First-principles data

According to MS2, antifluorite Rb₂S (Fm3̄m, no. 225) (-1.6% (001) biaxial strain) (remark: doubtful) has a hole mass (harmonic mean over directions) of 2.783 m_e.

According to MS2, ordered Cd₀.₅Zn₀.₅Se (P4̄m2, no. 115) has a hole mass (harmonic mean over directions) of 0.237 m_e.

According to PBEsol, NaZnP (F4̄3m, no. 216) has a hole mass (harmonic mean over directions) of 0.145 m_e, a shear modulus (Hill average) of 19.78 GPa, a Young's modulus (Hill average) of 53.02 GPa, an elastic constant C11 of 111.3 GPa and an elastic constant C12 of 27.19 GPa.

At the PBEsol level, iron pyrite (FeS₂) (remark: doubtful) shows a hole mass (harmonic mean over directions) of 2.895 m_e.

According to PBEsol, GeC (R-3m) has a hole mass (harmonic mean over directions) of 0.300 m_e.

According to GFN1-xTB (tight binding), cubic BAs (F-43m) (+3% biaxial strain in the (001) plane) has a hole mass (harmonic mean over directions) of 0.191 m_e, an energy relative to the unstrained cell of 22.18 meV/atom and a mean in-plane stress, positive in tension of 8.630 GPa.

According to MS2, fluorite CdF2 (Fm-3m) has a hole mass (harmonic mean over directions) of 2.778 m_e.

According to MS2, AlB₂N₃ (I4̄m2, no. 119) (-1.6% (001) biaxial strain) (remark: doubtful) has a hole mass (harmonic mean over directions) of 0.773 m_e.